r2SCAN predicts that NbSn2 in P6222, #180 has a density of 8.83 g/cc, an E_hull (compound itself excluded from the hull) of 34 meV per atom, a cohesive energy of 4.40 eV/atom and a DOS at the Fermi level of 0.68 per eV per atom. Measurements on NbSn2 (Fddd) find a density of 8.08 g/cm³.
r2SCAN predicts that CeCoCu in Pnma, #62 has a density of 8.94 g/cc, a cohesive energy of 4.23 eV/atom and a DOS at the Fermi level of 0.62 per eV per atom.
r2SCAN gives IrPS in Pca21 a density of 9.30 g/cc, an E_hull (compound itself excluded from the hull) of -212 meV per atom and a cohesive energy of 5.37 eV/atom. In experiments on IrPS (pyrite type), the density is 9.4 g/cm³ (298 K, X-ray density).
r²SCAN+U predicts that V2O3F in Amm2, #38 has a density of 4.47 g/cc and an E_hull (compound itself excluded from the hull) of 5 meV per atom. In the lab, V2O3F (rutile, P42/mnm) shows a density of 4.57 g/cm³ (X-ray density, X-ray cell).
PBE gives V3Se7 in C2/m a density of 5.18 g/cc, an E_hull (compound itself excluded from the hull) of 39 meV per atom, a cohesive energy of 4.06 eV/atom and a DOS at the Fermi level of 0.57 per eV per atom.
r²SCAN+rVV10 predicts that Sr2SnTe3 in Imm2 has a density of 5.24 g/cc, an E_hull (compound itself excluded from the hull) of 26 meV per atom and a cohesive energy of 3.91 eV/atom.
r²SCAN+U gives Cs2CrI3Br in Fmm2, #42 a density of 3.62 g/cc and an E_hull (compound itself excluded from the hull) of 32 meV per atom.
r²SCAN+U+rVV10 predicts that SrMnO(BO3) in Pnma has a density of 4.50 g/cc.
r²SCAN+rVV10 predicts that FePSe3 in R-3 has a density of 4.82 g/cc, an E_hull (compound itself excluded from the hull) of -4 meV per atom and a cohesive energy of 3.57 eV/atom.
r2SCAN gives LaSmSb in I4/mmm, #139 a density of 7.11 g/cc, an E_hull (compound itself excluded from the hull) of -9 meV per atom and a DOS at the Fermi level of 0.86 per eV per atom.
r2SCAN predicts that Li2MgTiO4 in Aem2, #39 has a density of 3.54 g/cc and a cohesive energy of 5.49 eV/atom.
r2SCAN predicts that Ba2LaSbO6 in R-3, #148 has a density of 6.48 g/cc, an E_hull (compound itself excluded from the hull) of -78 meV per atom and a cohesive energy of 5.60 eV/atom.
PBE gives Sr2La3Sb3 in P63/mcm, #193 a density of 5.83 g/cc, a cohesive energy of 3.93 eV/atom and a DOS at the Fermi level of 1.11 per eV per atom.
r²SCAN+rVV10 gives RbHgF3 in C2/m, #12 a density of 5.98 g/cc and a cohesive energy of 2.96 eV/atom.
r²SCAN+rVV10 gives Cs3Mg2ZnBi3 in Pmmn a density of 5.77 g/cc, an E_hull (compound itself excluded from the hull) of 16 meV per atom and a cohesive energy of 2.24 eV/atom.
r2SCAN predicts that Mg3Pd5O12 in Immm, #71 has a density of 6.07 g/cc, an E_hull (compound itself excluded from the hull) of 61 meV per atom and a cohesive energy of 4.20 eV/atom.